First-principles data

r2SCAN+rVV10 run on Mn2GeI6 (C2/m) finished: E_form = -0.9 eV/atom
DFT-HSE06 run on Lu2Ni4InSi3 (P-4m2) (remark: doubtful: it includes the strain energy of another functional's geometry) finished: E_form = -0.7 eV/atom
DFT-r2SCAN run on ordered Rb0.5Cs0.5AgTe (P-3m1) finished: E_form = -0.8 eV/atom
MACE-MPA-0 (machine-learned potential) run on ordered PtSe0.5S0.5 (P4/mmm) finished: E_form = 0.1 eV/atom
DFT-r2SCAN run on Cu2CrGeSe4 (Pmn21) finished: E_form = -0.3 eV/atom
AM05 run on Sr4MgS5 (I4/mmm) (remark: doubtful: it includes the strain energy of another functional's geometry) finished: E_form = -2.1 eV/atom
TM run on MoMnFeAl (F-43m) finished: E_form = -0.2 eV/atom
MS-B86bl run on Au4NiCd (P4/mmm) (remark: doubtful: it includes the strain energy of another functional's geometry) finished: E_form = 0.0 eV/atom
DFT (LDA) run on Tl2NaLaF6 (I4/m) (remark: doubtful: it includes the strain energy of another functional's geometry) finished: E_form = -2.9 eV/atom
SevenNet-0 (machine-learned potential) run on Co5RuCu (I4mm) finished: E_form = 0.1 eV/atom
DFT-PBEsol run on Al6Sn5 (R-3c) finished: E_form = 0.1 eV/atom
TM run on PdAuAl2 (Fm-3m) finished: E_form = -0.5 eV/atom